At the LDA level, the (100) orthorhombic MgW surface (space group Cmmm) (8.4 Å thin film) shows a DOS near EF (about ±0.2 eV) of 0.829 states/eV per atom.
According to GGA-PBEsol, HfTiSi4 (space group Amm2) has a DOS near EF (about ±0.2 eV) of 0.237 states/eV per atom.
At the GGA-PBEsol level, the (0001) trigonal MnFe2 surface (space group P-3m1) (7.1 Å thin film) (remark: doubtful) shows a DOS near EF (about ±0.2 eV) of 1.296 states/eV per atom, a spin polarization near the Fermi level of -10.70 % and a highest spin moment of any atom of 2.696 Bohr magnetons.
According to GGA-PBE, a slab cut parallel to the (001) plane of Ta (tantalum) (thickness ~10 Å, Ti replacing the outermost Ta atoms) has a DOS near EF (about ±0.2 eV) of 1.387 states/eV per atom.